Relaxed structures from a DFT study of Mo substituting for Si at the (131) twin boundary in C54 TiSi2

They can include metastable forms and reference structures, such as a clean host or a free molecule. Learned potentials proposed many of the starting structures, and made any amorphous part.

A periodic cell (MoSi95Ti48), relaxed in r2SCAN with the first 24 atoms held:
144
Lattice="6.2638 7.4844 0 -3.5063 7.4844 0 0 0 27.4326" pbc="T T T"
Ti 1.402 2.964 0.413
Si 0.336 5.353 0.404
Si -0.906 8.06 0.448
Si 3.979 8.061 0.448
Ti 2.78 10.448 0.413
Si 1.715 12.837 0.404
Si 0.205 0.773 0.925
Si 1.583 8.257 0.925
Ti -2.142 5.871 0.962
Ti 2.743 5.87 0.962
Si -1.057 3.393 1.124
Si 0.322 10.877 1.124
Si 1.327 4.375 25.55
Ti 0.109 6.912 25.626
Ti 4.994 6.912 25.626
Si 2.706 11.86 25.55
Si -0.995 9.371 25.68
Si 3.89 9.371 25.68
Si -2.344 6.435 25.895
Si 2.541 6.435 25.895
Si 0.037 1.687 26.008
Si 1.417 9.171 26.008
Ti -1.098 4.062 26.09
Ti 0.281 11.545 26.09
Ti 0.265 6.974 2.619
Ti 5.151 6.973 2.62
Si 1.464 4.502 2.728
Si -0.91 9.432 2.665
Si 3.975 9.432 2.664
Si 2.846 11.986 2.73
Ti 0.165 2.378 3.217
Si -0.979 4.836 3.217
Si 3.905 4.835 3.216
Ti 1.544 9.863 3.216
Si -2.18 7.369 3.28
Si 2.704 7.37 3.279
Si 1.458 5.997 4.947
Ti 2.633 3.522 4.975
Si 0.307 8.525 4.996
Si 5.19 8.525 4.996
Ti 4.013 11.009 4.977
Si 2.839 13.484 4.953
Si 0.193 3.911 5.547
Ti -0.981 6.394 5.518
Ti 3.901 6.392 5.511
Si -2.139 8.861 5.483
Si 2.748 8.866 5.481
Si 1.572 11.396 5.544
Si -1.062 2.514 7.195
Ti -3.394 7.526 7.244
Ti 1.489 7.523 7.223
Si 0.317 9.994 7.192
Si 2.654 5.046 7.262
Si -2.228 5.055 7.277
Ti 1.381 2.908 7.79
Si 0.216 5.401 7.771
Si -0.95 7.916 7.831
Si 3.926 7.917 7.824
Ti 2.76 10.399 7.794
Si 1.587 12.885 7.766
Si 0.119 1.571 9.525
Ti -1.044 4.048 9.492
Si -2.207 6.526 9.5
Si 2.67 6.518 9.47
Si 1.489 9.051 9.512
Ti 0.325 11.547 9.5
Si -0.949 9.428 10.041
Si 3.944 9.411 10.03
Si 1.399 4.453 10.11
Ti 5.126 6.924 10.121
Si 2.787 11.916 10.086
Ti 0.225 6.93 10.166
Si 1.482 10.59 11.72
Si 0.08 3.106 11.751
Si 3.891 5.554 11.827
Ti 2.759 7.999 11.752
Ti -2.128 8.064 11.807
Si -1.114 5.559 11.924
Si 1.313 5.818 12.232
Si 5.21 8.518 12.291
Si 0.337 8.596 12.297
Ti 2.511 3.441 12.385
Ti 3.877 10.856 12.403
Si 2.771 13.306 12.368
Si 0.85 2.027 14.009
Si 2.239 9.107 14.018
Ti -0.051 4.526 14.109
Mo 2.916 6.218 14.087
Si -1.512 6.918 14.121
Ti 1.355 11.823 14.1
Ti 4.721 9.003 14.763
Ti -0.205 9.106 14.76
Si 2.192 14.12 14.754
Si 2.349 3.919 14.905
Si 0.726 6.828 14.876
Si 3.791 11.479 14.882
Si -0.156 2.981 16.435
Si -1.275 5.531 16.353
Ti -2.506 7.969 16.354
Ti 2.415 7.954 16.449
Si 3.689 5.548 16.453
Si 1.23 10.417 16.473
Ti 1.192 5.141 16.915
Si -1.223 10.11 16.995
Si 3.675 10.096 16.972
Ti 2.567 12.543 16.988
Si -0.052 7.627 17.097
Si 4.88 7.594 17.081
Si -0.099 1.495 18.696
Ti -1.282 3.957 18.706
Si -2.453 6.434 18.744
Si 2.451 6.433 18.745
Si 1.281 8.975 18.718
Ti 0.111 11.445 18.706
Si 0.005 6.101 19.237
Si 1.171 3.59 19.297
Si 4.891 6.094 19.273
Ti -1.171 8.571 19.3
Ti 3.727 8.578 19.296
Si 2.547 11.055 19.316
Si 2.468 4.974 20.944
Si 3.842 12.464 20.942
Ti 1.287 7.446 20.993
Ti 6.177 7.455 20.996
Si 0.125 9.92 21.033
Si 5.007 9.929 21.03
Si 1.192 2.105 21.534
Si 2.574 9.579 21.538
Ti 0.028 4.584 21.562
Si -1.15 7.056 21.603
Si 3.737 7.054 21.604
Ti 1.406 12.061 21.573
Ti 2.484 3.455 23.252
Si 1.33 5.939 23.285
Si 0.137 8.458 23.255
Si 5.021 8.46 23.257
Ti 3.863 10.939 23.253
Si 2.711 13.426 23.285
Si 0.039 3.07 23.846
Si -1.097 5.586 23.782
Si 3.787 5.587 23.78
Si 1.418 10.553 23.848
Ti -2.298 8.083 23.873
Ti 2.587 8.081 23.876

A periodic cell (MoSi95Ti48), relaxed in r2SCAN with the first 24 atoms held:
144
Lattice="6.2638 7.4844 0 -3.5063 7.4844 0 0 0 27.4326" pbc="T T T"
Ti 1.402 2.964 0.413
Si 0.336 5.353 0.404
Si -0.906 8.06 0.448
Si 3.979 8.061 0.448
Ti 2.78 10.448 0.413
Si 1.715 12.837 0.404
Si 0.205 0.773 0.925
Si 1.583 8.257 0.925
Ti -2.142 5.871 0.962
Ti 2.743 5.87 0.962
Si -1.057 3.393 1.124
Si 0.322 10.877 1.124
Si 1.327 4.375 25.55
Ti 0.109 6.912 25.626
Ti 4.994 6.912 25.626
Si 2.706 11.86 25.55
Si -0.995 9.371 25.68
Si 3.89 9.371 25.68
Si -2.344 6.435 25.895
Si 2.541 6.435 25.895
Si 0.037 1.687 26.008
Si 1.417 9.171 26.008
Ti -1.098 4.062 26.09
Ti 0.281 11.545 26.09
Ti 0.286 6.973 2.622
Ti 5.171 6.971 2.622
Si 1.485 4.499 2.731
Si -0.891 9.43 2.668
Si 3.996 9.429 2.669
Si 2.865 11.983 2.731
Ti 0.186 2.378 3.216
Si -0.956 4.836 3.214
Si 3.93 4.836 3.214
Ti 1.564 9.861 3.211
Si -2.159 7.368 3.277
Si 2.726 7.368 3.276
Ti 2.677 3.519 4.972
Si 1.499 5.993 4.953
Si 0.35 8.517 4.992
Si 5.233 8.526 5
Ti 4.055 11.008 4.979
Si 2.879 13.485 4.958
Si 0.239 3.908 5.543
Ti -0.941 6.391 5.512
Ti 3.943 6.395 5.509
Si -2.091 8.864 5.481
Si 2.792 8.87 5.483
Si 1.613 11.393 5.541
Si -0.997 2.511 7.2
Ti -3.329 7.528 7.234
Ti 1.552 7.518 7.226
Si 0.377 9.981 7.19
Si 2.714 5.05 7.261
Si -2.164 5.051 7.278
Ti 1.451 2.919 7.803
Si 0.283 5.405 7.779
Si -0.887 7.902 7.833
Si 3.993 7.913 7.827
Ti 2.819 10.397 7.792
Si 1.657 12.891 7.761
Ti 0.405 11.496 9.45
Si 0.211 1.585 9.525
Ti -0.971 4.062 9.497
Si -2.131 6.524 9.506
Si 2.758 6.516 9.532
Si 1.58 9.02 9.53
Si -0.849 9.385 10.035
Si 4.046 9.422 10.006
Ti 5.218 6.952 10.113
Si 2.849 11.925 10.101
Si 1.481 4.483 10.155
Ti 0.301 6.898 10.167
Si 3.947 5.478 11.668
Si 1.533 10.514 11.699
Si 0.136 3.225 11.79
Ti -2.033 8.057 11.809
Ti 2.914 8.067 11.772
Si -0.955 5.587 12.005
Ti 2.599 3.321 12.337
Si 5.331 8.571 12.283
Si 2.793 13.316 12.329
Si 0.493 8.33 12.395
Ti 3.915 10.897 12.38
Mo 1.683 5.774 12.623
Si 0.848 1.985 14.024
Si 2.219 9.477 14.003
Ti 1.208 11.973 14.065
Ti -0.191 4.444 14.193
Si -1.415 6.884 14.165
Si 3.336 6.925 14.175
Ti -0.202 9.091 14.747
Ti 4.686 9.052 14.744
Si 2.346 14.146 14.697
Si 2.251 4.115 14.785
Si 0.937 6.666 14.831
Si 3.638 11.492 14.867
Si -1.354 5.509 16.392
Si 3.524 5.515 16.367
Ti -2.547 7.961 16.372
Ti 2.35 7.987 16.421
Si 1.163 10.45 16.44
Si -0.223 2.939 16.475
Ti 1.079 5.078 17.007
Si -1.279 10.104 16.972
Si 3.612 10.122 16.976
Ti 2.457 12.579 16.965
Si -0.097 7.582 17.07
Si 4.798 7.568 17.057
Si -0.161 1.479 18.692
Ti -1.337 3.95 18.725
Si -2.51 6.428 18.741
Si 2.38 6.435 18.741
Si 1.215 8.979 18.693
Ti 0.039 11.445 18.705
Si 4.83 6.102 19.25
Si 1.11 3.569 19.314
Si -0.059 6.099 19.254
Ti -1.224 8.574 19.287
Ti 3.663 8.577 19.283
Si 2.484 11.06 19.308
Si 2.42 4.979 20.941
Si 3.799 12.465 20.942
Ti 6.132 7.448 20.995
Ti 1.247 7.454 20.991
Si 0.082 9.923 21.021
Si 4.966 9.918 21.026
Si 1.155 2.098 21.538
Si 2.535 9.588 21.536
Ti -0.015 4.579 21.569
Si -1.191 7.058 21.602
Si 3.694 7.059 21.601
Ti 1.363 12.067 21.567
Ti 2.463 3.455 23.249
Si 1.308 5.939 23.28
Si 0.114 8.458 23.252
Si 4.999 8.457 23.253
Ti 3.842 10.938 23.252
Si 2.686 13.422 23.283
Si 0.021 3.068 23.848
Si -1.116 5.587 23.784
Si 3.768 5.589 23.782
Si 1.399 10.553 23.847
Ti -2.318 8.081 23.878
Ti 2.566 8.082 23.878

A periodic cell (MoSi95Ti48), relaxed in r2SCAN with the first 24 atoms held:
144
Lattice="6.2638 7.4844 0 -3.5063 7.4844 0 0 0 27.4326" pbc="T T T"
Ti 1.402 2.964 0.413
Si 0.336 5.353 0.404
Si -0.906 8.06 0.448
Si 3.979 8.061 0.448
Ti 2.78 10.448 0.413
Si 1.715 12.837 0.404
Si 0.205 0.773 0.925
Si 1.583 8.257 0.925
Ti -2.142 5.871 0.962
Ti 2.743 5.87 0.962
Si -1.057 3.393 1.124
Si 0.322 10.877 1.124
Si 1.327 4.375 25.55
Ti 0.109 6.912 25.626
Ti 4.994 6.912 25.626
Si 2.706 11.86 25.55
Si -0.995 9.371 25.68
Si 3.89 9.371 25.68
Si -2.344 6.435 25.895
Si 2.541 6.435 25.895
Si 0.037 1.687 26.008
Si 1.417 9.171 26.008
Ti -1.098 4.062 26.09
Ti 0.281 11.545 26.09
Ti 0.246 6.96 2.618
Ti 5.131 6.96 2.616
Si 1.448 4.487 2.725
Si -0.928 9.418 2.66
Si 3.957 9.419 2.661
Si 2.826 11.971 2.725
Ti 0.144 2.359 3.228
Si -1.002 4.818 3.229
Si 3.883 4.817 3.229
Ti 1.523 9.843 3.226
Si -2.203 7.352 3.291
Si 2.683 7.35 3.291
Ti 2.593 3.49 4.979
Si 1.415 5.965 4.956
Si 0.264 8.492 5
Si 5.149 8.491 4.997
Ti 3.972 10.974 4.978
Si 2.795 13.449 4.955
Ti -1.027 6.354 5.529
Ti 3.858 6.354 5.528
Si -2.184 8.827 5.5
Si 2.702 8.826 5.5
Si 0.151 3.873 5.561
Si 1.53 11.357 5.561
Si -1.126 2.459 7.205
Ti -3.457 7.474 7.248
Si 0.251 9.945 7.207
Si -2.292 4.996 7.279
Si 2.591 5.003 7.281
Ti 1.426 7.476 7.251
Ti 1.314 2.86 7.818
Si 0.144 5.344 7.794
Ti 2.694 10.341 7.815
Si 1.526 12.824 7.78
Si -1.019 7.865 7.857
Si 3.869 7.861 7.853
Si 0.041 1.487 9.549
Ti -1.125 3.969 9.521
Si -2.29 6.454 9.505
Si 2.588 6.456 9.517
Si 1.414 8.989 9.549
Ti 0.251 11.473 9.507
Si 1.317 4.351 10.123
Ti 0.151 6.849 10.129
Ti 5.026 6.84 10.111
Si -1.032 9.34 10.059
Si 3.856 9.323 10.056
Si 2.694 11.846 10.11
Si 0.027 2.982 11.834
Si 1.396 10.549 11.829
Si -1.115 5.495 11.879
Si 3.737 5.553 11.92
Ti -2.239 7.963 11.853
Ti 2.609 8.011 11.852
Si 0.184 8.482 12.228
Si 1.337 5.763 12.284
Si 5.088 8.361 12.326
Si 2.708 13.254 12.278
Ti 2.448 3.371 12.395
Ti 3.832 10.829 12.377
Si 0.979 2.049 14.098
Ti 0.004 4.482 14.129
Si -1.155 6.82 14.053
Si 3.688 6.937 14.139
Si 2.338 9.64 14.105
Ti 1.321 12.049 14.113
Mo 2.719 14.687 14.407
Si 1.198 6.709 14.651
Ti -0.001 9.099 14.737
Ti 4.776 9.327 14.721
Si 3.774 12.07 14.696
Si 2.427 4.099 14.859
Ti 2.51 8.064 16.346
Si 3.694 5.589 16.362
Si 1.331 10.541 16.437
Si -0.055 3.044 16.498
Si -1.17 5.54 16.487
Ti -2.297 8.054 16.486
Si 4.999 7.612 16.895
Ti 1.26 5.147 16.975
Si 0.124 7.624 17.026
Si -1.098 10.202 16.976
Si 3.756 10.215 16.988
Ti 2.625 12.666 16.969
Si -0.041 1.539 18.672
Ti -1.205 4.01 18.746
Si 2.512 6.5 18.734
Si 1.354 9.031 18.685
Ti 0.175 11.506 18.726
Si -2.376 6.484 18.766
Si 0.076 6.148 19.242
Si 4.956 6.172 19.212
Ti 3.791 8.634 19.248
Si 1.24 3.619 19.307
Ti -1.09 8.631 19.252
Si 2.613 11.122 19.294
Si 2.508 5.025 20.938
Ti 1.334 7.492 20.992
Ti 6.215 7.487 20.995
Si 0.168 9.963 21.022
Si 5.049 9.958 21.027
Si 3.887 12.502 20.956
Si 1.232 2.129 21.52
Si 2.612 9.62 21.524
Ti 0.07 4.615 21.559
Si -1.108 7.096 21.588
Si 3.777 7.101 21.58
Ti 1.446 12.103 21.553
Ti 2.505 3.476 23.247
Si 1.352 5.963 23.284
Si 0.157 8.481 23.253
Si 5.043 8.477 23.257
Ti 3.884 10.958 23.253
Si 2.729 13.443 23.289
Si 0.06 3.083 23.838
Si -1.08 5.602 23.774
Si 3.803 5.604 23.773
Si 1.436 10.57 23.838
Ti -2.279 8.096 23.868
Ti 2.606 8.099 23.868

A periodic cell (MoSi95Ti48), relaxed in r2SCAN with the first 24 atoms held:
144
Lattice="6.2638 7.4844 0 -3.5063 7.4844 0 0 0 27.4326" pbc="T T T"
Ti 1.402 2.964 0.413
Si 0.336 5.353 0.404
Si -0.906 8.06 0.448
Si 3.979 8.061 0.448
Ti 2.78 10.448 0.413
Si 1.715 12.837 0.404
Si 0.205 0.773 0.925
Si 1.583 8.257 0.925
Ti -2.142 5.871 0.962
Ti 2.743 5.87 0.962
Si -1.057 3.393 1.124
Si 0.322 10.877 1.124
Si 1.327 4.375 25.55
Ti 0.109 6.912 25.626
Ti 4.994 6.912 25.626
Si 2.706 11.86 25.55
Si -0.995 9.371 25.68
Si 3.89 9.371 25.68
Si -2.344 6.435 25.895
Si 2.541 6.435 25.895
Si 0.037 1.687 26.008
Si 1.417 9.171 26.008
Ti -1.098 4.062 26.09
Ti 0.281 11.545 26.09
Ti 0.24 6.968 2.62
Ti 5.125 6.968 2.621
Si 1.442 4.496 2.729
Si -0.934 9.427 2.664
Si 3.951 9.427 2.665
Si 2.82 11.981 2.728
Ti 0.138 2.369 3.233
Si -1.009 4.826 3.231
Si 3.876 4.825 3.232
Ti 1.516 9.853 3.233
Si -2.209 7.362 3.294
Si 2.677 7.361 3.294
Ti 2.582 3.508 4.987
Si 1.405 5.983 4.962
Si 0.251 8.511 5.007
Si 5.136 8.51 5.007
Ti 3.961 10.989 4.984
Si 2.783 13.464 4.956
Ti -1.039 6.372 5.535
Ti 3.846 6.372 5.536
Si -2.195 8.844 5.505
Si 2.686 8.843 5.505
Si 0.139 3.894 5.57
Si 1.519 11.374 5.567
Si -1.144 2.483 7.205
Si 0.234 9.974 7.216
Si -2.314 5.017 7.279
Si 2.57 5.033 7.298
Ti -3.473 7.492 7.254
Ti 1.409 7.5 7.262
Ti 1.294 2.89 7.827
Si 0.12 5.368 7.805
Ti 2.676 10.363 7.83
Si 1.506 12.848 7.791
Si -1.037 7.892 7.855
Si 3.851 7.891 7.862
Ti -1.142 3.997 9.546
Si -2.302 6.477 9.495
Si 2.569 6.503 9.529
Ti 0.229 11.507 9.531
Si 0.005 1.538 9.556
Si 1.382 9.016 9.564
Si -1.062 9.376 10.045
Si 1.294 4.401 10.126
Ti 5.021 6.871 10.133
Si 3.81 9.349 10.053
Si 2.681 11.873 10.107
Ti 0.121 6.885 10.173
Ti -2.31 7.96 11.787
Si 0.058 3.009 11.909
Ti 2.576 8.064 11.943
Si 1.409 10.572 11.862
Si -1.135 5.572 11.974
Si 3.746 5.618 11.966
Si 5.043 8.457 12.178
Si 0.093 8.558 12.248
Ti 2.489 3.447 12.339
Si 1.334 5.787 12.289
Si 2.706 13.232 12.254
Ti 3.841 10.89 12.358
Ti 0.008 4.519 14.131
Si 2.463 9.673 14.147
Ti 1.386 12.064 14.133
Mo 1.208 1.834 14.157
Si 3.683 6.926 14.175
Si -1.147 6.972 14.156
Si 2.608 14.352 14.512
Si 1.222 6.702 14.649
Ti 4.865 9.171 14.628
Si 2.457 4.043 14.829
Ti 0.16 9.143 14.764
Si 3.838 11.627 14.815
Ti 2.534 8.023 16.346
Si 0.027 2.96 16.36
Si 3.699 5.547 16.359
Si -1.146 5.554 16.358
Ti -2.345 7.949 16.452
Si 1.357 10.529 16.489
Si -1.087 10.125 16.935
Si 3.819 10.168 16.91
Ti 2.655 12.661 16.92
Ti 1.271 5.116 16.967
Si 0.127 7.6 17.049
Si 4.955 7.63 17.009
Si -0.022 1.53 18.663
Ti -1.18 3.982 18.692
Si -2.363 6.458 18.744
Si 2.517 6.475 18.728
Si 1.364 9.011 18.691
Ti 0.185 11.478 18.715
Si 0.081 6.121 19.235
Si 4.963 6.139 19.221
Si 1.251 3.596 19.303
Ti -1.079 8.604 19.257
Ti 3.805 8.616 19.252
Si 2.639 11.101 19.286
Si 2.519 5.002 20.937
Si 3.903 12.479 20.947
Ti 1.342 7.473 20.988
Ti 6.226 7.469 20.986
Si 0.182 9.944 21.02
Si 5.063 9.944 21.019
Si 1.246 2.116 21.514
Si 2.627 9.603 21.512
Ti 1.46 12.088 21.546
Ti 0.082 4.596 21.554
Si -1.099 7.075 21.584
Si 3.786 7.08 21.581
Ti 2.512 3.463 23.248
Si 5.048 8.471 23.248
Ti 3.89 10.949 23.246
Si 1.361 5.953 23.28
Si 0.164 8.468 23.251
Si 2.739 13.434 23.282
Si 0.065 3.076 23.837
Si -1.073 5.591 23.774
Si 3.812 5.593 23.773
Si 1.445 10.561 23.835
Ti -2.274 8.089 23.866
Ti 2.612 8.09 23.867

A periodic cell (MoSi95Ti48), relaxed in r2SCAN with the first 24 atoms held:
144
Lattice="6.2638 7.4844 0 -3.5063 7.4844 0 0 0 27.4326" pbc="T T T"
Ti 1.402 2.964 0.413
Si 0.336 5.353 0.404
Si -0.906 8.06 0.448
Si 3.979 8.061 0.448
Ti 2.78 10.448 0.413
Si 1.715 12.837 0.404
Si 0.205 0.773 0.925
Si 1.583 8.257 0.925
Ti -2.142 5.871 0.962
Ti 2.743 5.87 0.962
Si -1.057 3.393 1.124
Si 0.322 10.877 1.124
Si 1.327 4.375 25.55
Ti 0.109 6.912 25.626
Ti 4.994 6.912 25.626
Si 2.706 11.86 25.55
Si -0.995 9.371 25.68
Si 3.89 9.371 25.68
Si -2.344 6.435 25.895
Si 2.541 6.435 25.895
Si 0.037 1.687 26.008
Si 1.417 9.171 26.008
Ti -1.098 4.062 26.09
Ti 0.281 11.545 26.09
Ti 0.246 6.971 2.627
Ti 5.13 6.968 2.622
Si 1.446 4.498 2.734
Si -0.929 9.428 2.669
Si 3.956 9.426 2.664
Si 2.824 11.981 2.73
Ti 0.142 2.37 3.231
Si -1.004 4.826 3.229
Si 3.881 4.826 3.232
Ti 1.522 9.853 3.23
Si -2.202 7.362 3.293
Si 2.684 7.361 3.295
Ti 2.594 3.513 4.996
Si 1.418 5.984 4.965
Si 0.265 8.514 5.013
Si 5.148 8.509 5.007
Ti 3.97 10.99 4.988
Si 2.793 13.466 4.962
Ti -1.027 6.376 5.531
Ti 3.856 6.375 5.54
Si -2.182 8.847 5.504
Si 2.7 8.842 5.5
Si 0.15 3.892 5.564
Si 1.528 11.375 5.574
Si -1.126 2.481 7.21
Si 0.255 9.967 7.232
Si -2.284 5.023 7.286
Si 2.603 5.029 7.303
Ti -3.451 7.498 7.259
Ti 1.435 7.511 7.272
Ti 1.313 2.886 7.825
Si 0.155 5.379 7.78
Ti 2.694 10.353 7.822
Si 1.538 12.859 7.808
Si -1.013 7.89 7.854
Si 3.874 7.888 7.86
Si 0.012 1.519 9.536
Ti -1.098 4.019 9.506
Si -2.295 6.483 9.524
Si 2.593 6.522 9.544
Ti 0.261 11.525 9.542
Si 1.404 9.098 9.715
Si 1.32 4.415 10.106
Ti 0.141 6.877 10.128
Si -1.062 9.378 10.07
Si 3.821 9.398 10.088
Si 2.734 11.857 10.069
Ti 5.029 6.882 10.158
Si 0.053 3.081 11.815
Si -1.138 5.598 11.94
Ti -2.298 8.003 11.895
Ti 2.622 8.028 11.949
Si 3.717 5.583 11.973
Mo 1.431 10.679 11.982
Si 0.145 8.518 12.125
Si 5.072 8.539 12.19
Si 1.313 5.787 12.266
Si 2.696 13.188 12.269
Ti 2.422 3.402 12.38
Ti 3.933 10.893 12.369
Si 1.045 2.112 14.13
Ti -0.012 4.54 14.124
Si 2.475 9.657 14.137
Si -1.201 6.935 14.158
Si 3.698 6.904 14.18
Ti 1.362 12.025 14.212
Si 1.196 6.765 14.559
Ti 0.04 9.156 14.634
Si 2.596 14.245 14.569
Ti 4.921 9.107 14.704
Si 2.421 4.113 14.862
Si 3.849 11.597 14.867
Ti -2.371 8.013 16.346
Ti 2.519 8.027 16.312
Si -1.185 5.571 16.379
Si 3.686 5.571 16.419
Si -0.06 3.007 16.458
Si 1.32 10.478 16.473
Ti 1.241 5.136 16.947
Si -1.119 10.154 16.945
Si 0.085 7.636 16.995
Si 4.965 7.624 17.016
Si 3.769 10.155 16.965
Ti 2.624 12.621 16.957
Si -0.034 1.509 18.69
Ti -1.208 3.988 18.709
Si -2.388 6.468 18.732
Si 2.498 6.467 18.732
Si 1.347 8.994 18.683
Ti 0.169 11.466 18.708
Si 0.062 6.137 19.218
Si 4.944 6.132 19.227
Ti -1.094 8.603 19.25
Si 1.233 3.596 19.288
Ti 3.79 8.602 19.257
Si 2.612 11.08 19.292
Si 2.508 5.001 20.929
Si 3.887 12.487 20.933
Ti 1.329 7.47 20.984
Ti 6.214 7.47 20.985
Si 0.165 9.944 21.014
Si 5.052 9.945 21.017
Si 1.235 2.115 21.516
Ti 0.069 4.603 21.544
Si 2.613 9.598 21.518
Ti 1.447 12.084 21.547
Si -1.111 7.08 21.583
Si 3.774 7.078 21.585
Ti 2.505 3.465 23.244
Si 0.159 8.469 23.248
Si 5.044 8.468 23.248
Ti 3.884 10.949 23.245
Si 1.353 5.953 23.277
Si 2.732 13.437 23.276
Si 0.06 3.077 23.836
Si -1.078 5.594 23.772
Si 3.806 5.593 23.773
Si 1.438 10.561 23.836
Ti -2.278 8.09 23.867
Ti 2.607 8.089 23.867

A periodic cell (MoSi95Ti48), relaxed in r2SCAN with the first 24 atoms held:
144
Lattice="6.2638 7.4844 0 -3.5063 7.4844 0 0 0 27.4326" pbc="T T T"
Ti 1.402 2.964 0.413
Si 0.336 5.353 0.404
Si -0.906 8.06 0.448
Si 3.979 8.061 0.448
Ti 2.78 10.448 0.413
Si 1.715 12.837 0.404
Si 0.205 0.773 0.925
Si 1.583 8.257 0.925
Ti -2.142 5.871 0.962
Ti 2.743 5.87 0.962
Si -1.057 3.393 1.124
Si 0.322 10.877 1.124
Si 1.327 4.375 25.55
Ti 0.109 6.912 25.626
Ti 4.994 6.912 25.626
Si 2.706 11.86 25.55
Si -0.995 9.371 25.68
Si 3.89 9.371 25.68
Si -2.344 6.435 25.895
Si 2.541 6.435 25.895
Si 0.037 1.687 26.008
Si 1.417 9.171 26.008
Ti -1.098 4.062 26.09
Ti 0.281 11.545 26.09
Ti 0.242 6.969 2.62
Ti 5.128 6.969 2.621
Si 1.444 4.498 2.728
Si -0.931 9.427 2.663
Si 3.954 9.427 2.664
Si 2.823 11.982 2.728
Ti 0.14 2.371 3.231
Si -1.007 4.827 3.229
Si 3.879 4.826 3.227
Ti 1.519 9.855 3.23
Si -2.206 7.363 3.293
Si 2.679 7.362 3.291
Ti 2.587 3.51 4.983
Si 1.409 5.985 4.959
Si 0.256 8.513 5.004
Si 5.142 8.512 5.005
Ti 3.966 10.994 4.984
Si 2.789 13.47 4.96
Ti -1.035 6.376 5.535
Ti 3.85 6.374 5.529
Si -2.191 8.848 5.504
Si 2.694 8.845 5.5
Si 0.145 3.895 5.567
Si 1.523 11.378 5.562
Si -1.135 2.488 7.206
Si 0.241 9.972 7.203
Si -2.302 5.03 7.29
Si 2.583 5.03 7.287
Ti -3.464 7.502 7.258
Ti 1.418 7.502 7.255
Ti 1.304 2.888 7.829
Si 0.137 5.372 7.797
Ti 2.682 10.371 7.818
Si 1.514 12.857 7.789
Si -1.025 7.897 7.864
Si 3.858 7.891 7.854
Ti -1.138 4.017 9.519
Si -2.301 6.499 9.52
Si 2.58 6.496 9.517
Si 1.388 9.016 9.542
Ti 0.235 11.5 9.51
Si 0.012 1.53 9.553
Si 3.825 9.374 10.039
Si 1.306 4.406 10.122
Ti 5.016 6.875 10.14
Si -1.06 9.374 10.065
Si 2.681 11.887 10.103
Ti 0.136 6.878 10.152
Si 0.031 3.096 11.821
Si 1.397 10.575 11.801
Si 3.718 5.579 11.945
Ti -2.253 8.049 11.915
Ti 2.633 8.053 11.868
Si -1.155 5.582 11.955
Si 0.2 8.518 12.2
Si 5.079 8.518 12.169
Si 1.323 5.797 12.307
Si 2.687 13.265 12.271
Ti 2.448 3.412 12.404
Ti 3.824 10.892 12.362
Ti -0.055 4.502 14.109
Si -1.257 6.852 14.137
Si 3.585 6.888 14.133
Si 2.363 9.584 14.103
Ti 1.309 11.984 14.095
Si 0.997 2.12 14.156
Si 2.47 14.162 14.594
Si 1.128 6.654 14.688
Ti -0.042 9.052 14.688
Ti 4.825 9.068 14.653
Si 3.766 11.551 14.817
Si 2.408 3.964 14.961
Ti -2.457 7.923 16.25
Ti 2.478 7.975 16.336
Si -0.094 2.963 16.38
Si -1.223 5.491 16.364
Si 3.663 5.506 16.369
Si 1.265 10.496 16.418
Si 3.735 10.13 16.92
Ti 2.602 12.593 16.941
Ti 1.204 5.107 16.973
Si 0.009 7.566 17.017
Si 4.91 7.588 16.984
Mo -1.168 9.95 17.158
Si 0.001 1.49 18.603
Si 1.302 9.023 18.638
Ti -1.215 3.949 18.7
Si -2.39 6.398 18.734
Si 2.502 6.46 18.738
Ti 0.204 11.519 18.703
Si 0.068 6.101 19.206
Si 4.961 6.155 19.219
Ti 3.791 8.61 19.224
Si 1.261 3.593 19.302
Ti -1.099 8.528 19.343
Si 2.622 11.077 19.282
Si 2.519 5.011 20.937
Si 3.899 12.474 20.929
Ti 1.329 7.469 20.971
Ti 6.227 7.473 20.971
Si 5.053 9.925 21.022
Si 0.181 9.955 21.041
Si 1.236 2.127 21.52
Ti 0.077 4.584 21.543
Si 2.621 9.597 21.507
Si -1.104 7.053 21.614
Si 3.782 7.087 21.58
Ti 1.459 12.087 21.554
Ti 2.507 3.468 23.249
Si 5.047 8.468 23.247
Ti 3.887 10.944 23.241
Si 1.35 5.95 23.279
Si 0.161 8.469 23.252
Si 2.739 13.435 23.28
Si 0.063 3.073 23.842
Si -1.079 5.581 23.785
Si 3.807 5.595 23.77
Si 1.442 10.561 23.836
Ti -2.275 8.084 23.871
Ti 2.608 8.087 23.868
